Calculated properties

r²SCAN predicts that ScGaB2O6 in R-3, no. 148 has a r2SCAN phonon thermal conductivity in the a direction at room temperature from Boltzmann transport theory of 15.20 W/(m K), a lattice thermal conductivity along the b axis at room temperature (BTE, r2SCAN) of 15.20 W/(m K), a κ_L along c at room temperature (r2SCAN-BTE) of 12.77 W/(m K), a phonon mean-free-path at a normalised accumulated thermal conductivity of 0.5 at room temperature (Peierls–Boltzmann equation, r²SCAN) of 41.0 nm, a κ_L (avg., isotopically pure, 300 K, r2SCAN-BTE) of 14.60 W/(m K) and a r2SCAN BTE 4ph share of heat-carrying phonon scattering at room temperature of 3.0 %.

r2SCAN+rVV10 gives cadmium polonide in F-43m, no. 216 a shear modulus μ of 11 GPa and a modulus of elasticity in tension of 30 GPa.

HSE predicts that ErAgTe2 in P3m1 (temperature: 300) has a largest principal value of the lattice thermal conductivity tensor at room temperature (HSE06, phonon BTE) of 1.10 W/(m K), a mean phonon thermal conductivity κ_ph at room temperature for isotopically pure material (Boltzmann transport, HSE06) of 0.98 W/(m K), a τ_4ph⁻¹/τ_tot⁻¹ for heat-carrying phonons at room temperature (HSE06, Boltzmann equation) of 25.0 %, a phonon MFP at 50% of cumulative κ_L at room temperature from the HSE06 Boltzmann transport equation of 39.6 nm, a κ_L along a at room temperature (HSE06, BTE) of 1.10 W/(m K) and a phononic thermal conductivity κ_ph parallel to the crystallographic b axis at room temperature from the BTE at the HSE06 level of 1.10 W/(m K).

anisotropic Eliashberg theory in r2SCAN gives Ti8ON3 in C2/m, no. 12 a r2SCAN superconducting critical temperature from the anisotropic Eliashberg equations with any spin–orbit coupling (SOC) correction applied of 9.2 K.

r²SCAN gives Fe2P-type Pt2Ge a calculated electronic band gap of 0.0 eV.

r²SCAN predicts that Cu2Ca in Fd-3m, no. 227 has an average volume per atom of 17 Å3/atom.

PBEsol+DMFT at 600 K with no U on the anions gives inverse spinel diiron nickel tetraoxide in P4_122, no. 91 (double counting: following, bands: pbesol, kelvin: 600, wavelength: 633) a reflectivity at 633 nm (DMFT) of 11 %, a DMFT-calculated linear absorption coefficient for 633 nm light of 0.0 per μm, an optical absorption edge of the insulator at α = 5 μm⁻¹ from dynamical mean-field theory of 3.4 eV and an α_sol (200 nm insulator film, DMFT) of 3 %.

Boltzmann equation in r2SCAN predicts that half-Heusler PtTiGe in F-43m, no. 216 has a fractional contribution of intermode tunnelling to κ_ph at room temperature from the phonon Boltzmann equation in r2SCAN of 0.87 %, a κ_L anisotropy (max/min) at room temperature from the r²SCAN phonon BTE of 1.00, a minimum over directions of the r2SCAN lattice thermal conductivity (LTC) at room temperature of 27.06 W/(m K), an average relative linewidth ⟨Γ/ω⟩ at room temperature from the r2SCAN phonon Boltzmann equation of 0.40 % and an orientation-averaged phonon thermal conductivity at room temperature from r²SCAN Boltzmann transport calculations of 27.06 W/(m K).

r2SCAN+rVV10 gives the (0001) facet of SbSiTe3 in R-3, no. 148 an IP of 5.0 eV.

r2SCAN+U gives V3Mg2O8 in P6_3mc, no. 186 an average volume per atom of 11 Å3/atom.

Boltzmann equation in r2SCAN predicts that CuSbS in Pnma, no. 62 has a fractional contribution of intermode tunnelling to κ_ph at room temperature from the phonon Boltzmann equation in r2SCAN of 1.94 % and an average relative linewidth ⟨Γ/ω⟩ at room temperature from the r2SCAN phonon Boltzmann equation of 2.63 %.

Meep, on r2SCAN+rVV10 gives Fe13Ge2 in P-1, no. 2 a 365 nm extinction ratio as a wire-grid polarizer of 30.8 dB and a transmission of the wire grid at 365 nm of 66 %.

HSE gives TlAs3O8 in P-3 a magnetic moment per atom of 0.0 μ_B/atom.

r2SCANh, of the electrons alone, at long wavelengths gives SnCd2GeP4 in I-4, no. 82 an optical anisotropy Δn of 0.024 and an index of refraction of 3.139.

r²SCAN gives CuHfSiAs in P4/nmm, no. 129 a logarithmic average phonon frequency ω_log in r2SCAN of 22.9 meV and a λ⟨ω²⟩ (r2SCAN) of 153 meV².

r²SCAN gives Mg6SiO8 in Fm-3m a D_calc of 3.50 g/cm³, an energy above the convex hull of competing phases of 45 meV/atom and a cohesion energy of 5.49 eV atom⁻¹.

strained cells' levels (r2SCAN, without spin-orbit coupling) predicts that AlIn3P4 in I-42m, no. 121 (temperature: 900, bands: hse06, carriers: holes, doping: 19) has a hole deformation potential Ξ_h of 1.8 eV.

HSE06 with independent particles gives In2MgCu2S5 in C2, no. 5 (wavelength: 248) an optical absorption coefficient at 248 nm (HSE06 bands) of 34.22 per μm and a HSE06 high-frequency dielectric constant in the independent-particle approximation of 5.63.

r2SCAN, from the optical spectrum gives Ni7Ca2 in R-3m, no. 166 an intraband plasma frequency of 3.07 eV.

r²SCAN predicts that the (111) surface of GdSn in Cmcm has an E_vac − E_F of 3.9 eV.

r²SCAN gives TiVC2 in R-3m a ρ(300 K) for 8 nm × 8 nm wire (r2SCAN, SOC-corrected where applicable) of 38.8 μΩ cm, a Drude relaxation time at room temperature (r2SCAN, with any spin-orbit correction) of 7.7 fs, a r2SCAN Ziman electron-phonon resistivity at 77 K, SOC-corrected where applicable of 1.85 μΩ cm, a plasma frequency (r2SCAN, with any SOC correction) of 4.85 eV, a phonon-limited TCR at room temperature of 0.465 % per K and a r2SCAN electrical resistivity anisotropy ratio (max/min, including any SOC correction) of 1.16.

optB86b-vdW gives Pb2CaO2Cl2 in C2/m, no. 12 a magnetic moment per atom of 0.0 μ_B/atom.

Boltzmann equation in r2SCAN, with Cd's mass set to 200.6 predicts that CdHg3Te4 in P-43m, no. 215 (temperature: 300, mass of: Cd, mass: 200.6) (remark: without scattering by electrons) has a b-axis lattice thermal conductivity at room temperature (BTE, r2SCAN) with the atomic mass of one element changed of 0.91 W/(m K) and a lattice thermal conductivity along the c axis at room temperature (BTE, r2SCAN, one element's mass modified) of 0.91 W/(m K).

Boltzmann equation in r2SCAN+rVV10 predicts that α-KNO3 in Pnma has an average relative linewidth ⟨Γ/ω⟩ at room temperature from the r2SCAN phonon Boltzmann equation of 23.79 %.